Q: What does BEEF-vdW give for Ni substituting for In in CuAu-ordered CuInS2 in P-4m2 (1 in 8) (remark: doubtful: it includes the strain energy of another functional's geometry)?
A: The energy of substitution is 1.16 eV.

Task: estimate the r2SCAN+SOC result for W substituting for Cu in Cu3Sn in P63/mmc (1 in 18) (remark: doubtful).
Answer: energy of substitution 2.21 eV

Q: What does PET-OMat-S (machine-learned potential) give for the Cl_S defect (3-fold site) in rhombohedral MgTi₄S₈ in R3̄m (1 out of 32)?
A: The energy of substitution is -0.96 eV.

Q: What does PET-OMat-S (machine-learned potential) give for the W_Pd defect (site 2 of 2) in TiAl3-type Pd₃In (1 out of 24)?
A: The energy of substitution is 1.97 eV.

Q: What does r²SCAN give for As substituting for Ge (site 3 of 5) in Ge5Si2C in Pm (1 in 20) (remark: doubtful: a missing or small moment may come from starting with too little spin, or none)?
A: The energy of substitution is 0.42 eV.

Task: estimate the GGA-PBEsol result for the Pb_Al defect (site 3 of 3) in h-TiAl₂ (1 out of 24).
Answer: energy of substitution 1.42 eV

Q: What does PBEsol+D3(BJ) give for the I_Te defect in tetragonal Sr₂TeH₂ in I4/mmm (1 out of 9) (remark: doubtful: it includes the strain energy of another functional's geometry)?
A: The energy of substitution is 0.11 eV.

Q: What does SevenNet-0 (machine-learned potential) give for Al substituting for Ge in SnGe3Te4 in R3m (1 in 12)?
A: The energy of substitution is -0.13 eV.

Q: What does GGA-PBEsol give for the Ga_Sn defect in Co2Si-type Pd₂Sn (1 out of 8)?
A: The energy of substitution is -0.25 eV.

Q: What does r²SCAN give for the Si_P defect in epsilon-vanadyl phosphate in Cc (1 out of 4)?
A: The energy of substitution is 1.25 eV.

Q: What does GGA-PBEsol give for the Mg_Sn defect in hexagonal Ca₃CoIn₃Sn₂ in P6̄2m (1 out of 6)?
A: The energy of substitution is 0.94 eV.

Q: What does r2SCAN+rVV10 give for Nb substituting for V in VP2O7 in P21 (1 in 4) (remark: doubtful: it includes the strain energy of another functional's geometry)?
A: The energy of substitution is -1.59 eV.

Q: What does GGA-PBEsol give for the Mo_Ag defect in hcp silver in P6₃/mmc (1 out of 36)?
A: The energy of substitution is 2.66 eV.

Q: What does r²SCAN give for the Sr_Ca defect in rhombohedral ordered Ba₀.₅Ca₀.₅ in R3̄m (1 out of 16)?
A: The energy of substitution is -0.08 eV.

Task: estimate the GGA-PBEsol result for the Al_Zn defect (next to 1 Se and 3 Te) in orthorhombic ordered Hg₀.₂₅Zn₀.₇₅Se₀.₂₅Te₀.₇₅ in Amm2 (1 out of 12).
Answer: energy of substitution 0.56 eV

Task: estimate the TM result for the Hg_Al defect (site 2 of 6) in monoclinic GaAl₆NP₆ in Cm (1 out of 18) (remark: doubtful: it includes the strain energy of another functional's geometry).
Answer: energy of substitution 2.49 eV